{"formula": "CuLuO₂", "sg": "No. 194", "xc": "DFT-r2SCAN", "mean electron effective mass [electron masses]": 0.68}
{"formula": "PbSrS₂O₈", "sg": "No. 164", "xc": "DFT-r2SCAN", "remark": "doubtful", "mean electron effective mass [electron masses]": 1.64}
{"formula": "ordered Sc₀.₅In₀.₅N", "sg": "No. 25", "xc": "DFT (LDA)", "mean electron effective mass [electron masses]": 0.36}
{"formula": "RuLiF₆", "sg": "No. 149", "xc": "DFT-r2SCAN", "mean electron effective mass [electron masses]": 5.95}
{"formula": "Be2PdO4", "sg": "Cmmm", "xc": "DFT-PBEsol", "mean electron effective mass [electron masses]": 0.63}
{"formula": "Li₆Br₂I₃Cl", "sg": "No. 1", "xc": "DFT-PBEsol", "mean electron effective mass [electron masses]": 0.38}
{"formula": "SnZn3SSe3", "sg": "P3m1", "xc": "DFT-PBEsol", "remark": "doubtful: the gap is so narrow that the bands may be inverted", "mean electron effective mass [electron masses]": 0.66}
{"formula": "LiYPtSi", "sg": "F-43m", "xc": "r2SCAN-L", "mean electron effective mass [electron masses]": 0.47}
{"formula": "Se₄I₄BrCl₃", "sg": "No. 1", "xc": "DFT (LDA)", "remark": "doubtful", "mean electron effective mass [electron masses]": 0.46}
{"formula": "TaAl₃O₇", "sg": "No. 20", "xc": "HSEsol", "mean electron effective mass [electron masses]": 0.86}
{"formula": "RbCa2O6I", "sg": "R-3", "xc": "DFT-r2SCAN", "mean electron effective mass [electron masses]": 0.63}
{"formula": "ZrSn3S7Se", "sg": "P3m1", "xc": "r2SCAN+rVV10", "mean electron effective mass [electron masses]": 0.57}
{"formula": "InCsS₂", "sg": "No. 119", "xc": "DFT-r2SCAN", "mean electron effective mass [electron masses]": 0.27}
{"formula": "AlTlZnSeTe₃", "sg": "No. 1", "xc": "HSE12", "mean electron effective mass [electron masses]": 0.34}
{"formula": "Ga₃TeSe₂", "sg": "No. 8", "xc": "DFT (LDA)", "mean electron effective mass [electron masses]": 0.10}
{"formula": "Mo₂BaO₄", "sg": "No. 74", "xc": "DFT-HSE06", "remark": "doubtful", "mean electron effective mass [electron masses]": 1.25}
{"formula": "PbGe₂F₆", "sg": "No. 12", "xc": "DFT-PBEsol", "mean electron effective mass [electron masses]": 0.77}
{"formula": "ordered Sr₀.₅Ca₀.₅S", "sg": "No. 166", "xc": "DFT-PBEsol", "mean electron effective mass [electron masses]": 0.40}
{"formula": "Sc₂Sr₃O₅Se", "sg": "No. 123", "xc": "DFT (LDA)", "remark": "doubtful", "mean electron effective mass [electron masses]": 0.45}
{"formula": "HgCd₂MgTe₄", "sg": "No. 6", "xc": "DFT-PBEsol", "mean electron effective mass [electron masses]": 0.05}
{"formula": "Rb₂TeO₄", "sg": "No. 139", "xc": "LAK", "mean electron effective mass [electron masses]": 0.63}
{"formula": "InScY₂N₄", "sg": "No. 65", "xc": "mBJ", "mean electron effective mass [electron masses]": 0.40}
{"formula": "GaNi₂Hf₂Sb", "sg": "No. 122", "xc": "DFT-r2SCAN", "mean electron effective mass [electron masses]": 0.58}
{"formula": "Li₄RbCsP₂", "sg": "No. 25", "xc": "rVV10+SOC", "mean electron effective mass [electron masses]": 0.26}